InSbS4 (P2/m, monoclinic) (-1.5% strain along the [010] axis, no transverse cell relaxation) was studied in HSE06+D3, where its lowest optical phonon at the zone centre (negative if imaginary) equals 72.69 cm⁻¹.
Within r2SCAN meta-GGA, GaIn3As2PSb (Cm, monoclinic) is found to have a lowest optical phonon at the zone centre (negative if imaginary) of 52.08 cm⁻¹.
zinc aluminum selenide (I-42m, tetragonal) ((110)-plane biaxial strain: +1%) was studied in DFT (PBEsol), where its lowest optical phonon at the zone centre (negative if imaginary) equals 85.02 cm⁻¹.
MgHg3S2Se2 (R-3m, rhombohedral) was studied in PET-OMAD-S (machine-learned potential), where its lowest optical phonon at the zone centre (negative if imaginary) equals -54.60 cm⁻¹.